First-principles data

Co impurity at the (10-11) symmetric tilt boundary with [1-210] tilt axis in hexagonal close-packed Ru, solute concentration at the boundary of 1 atom/0.66 nm² | r²SCAN (remark: this method missed its lab check) | solute binding energy at the most stable site relative to a substitutional site in bulk Ru, negative if bound: -0.43 eV